DFT results

HfO2:(Y,Mo) in the polar Pca2₁ phase, on 6.25% and 3.12% of cation sites respectively, fully relaxed, one Hf29Y2MoO64 special quasirandom structure (SQS), single-domain, x_1 along the long axis and x_3 along P, with P referenced to fluorite
functional: LDA
remark: not checked against measurements
stress-form piezoelectric constant (e33): -1.53 C/m²
stress-form piezoelectric constant (e31): -1.44 C/m²
stress-form piezoelectric constant (e32): -1.44 C/m²
stress-form piezoelectric constant (e15): -0.16 C/m²
stress-form piezoelectric constant (e24): 0.75 C/m²

bare (111) surface of cubic bixbyite In2O3, N atom (bonded to 2 C and Hf, and to In of the surface; one of 2 alike) of intact adsorbed Hf(NMe2)4, at a coverage of 0.56/nm²
functional: r2SCAN ΔSCF on r2SCAN+rVV10 geometries
remark: its lab check passed, but had no case like this
N 1s BE (vs. E_vac of the adsorbate-free surface, one-point calibration to experiment): 403.71 eV

α-cristobalite SiO2(101) slab with single (Q3) silanols at a coverage of 4.9 nm⁻², surface O atom (bonded to Si, and to Si of the adsorbate; 0.1 Å above the adsorbate-free surface's top heavy atom) beside the adsorbed product of the step O-SiH2(NEt2)* + O3 → O-SiH(NEt2)(OOOH)* (earlier: SiH2(NEt2)2 binds at O-H and loses NEt2 as HNEt2), at a coverage of 0.61/nm²
functional: r2SCAN ΔSCF on r2SCAN+rVV10 geometries
remark: its lab check passed, but had no case like this; the product may have lower forms
O 1s BE (vs. E_vac of the adsorbate-free surface, one-point calibration to experiment): 538.05 eV
O 1s binding energy shift relative to the substrate peak: 0.08 eV
O 1s BE shift from the substrate line (initial-state part only): 0.11 eV
O 1s XPS shift due to final-state effects, measured from the substrate's own peak: -0.03 eV

vanadium disilicide (VSi2) (#180), one S atom captured by the Si monovacancy, S with 5 V and 7 Si neighbors, incl. vacancy formation, μ_S from H2S with H2 released, μ_Si from pure Si
functional: RPBE on rescaled r2SCAN geometries
remark: not checked against measurements
solution energy E_sol excluding zero-point energy: 1.28 eV
solution energy including r2SCAN zero-point energy: 1.20 eV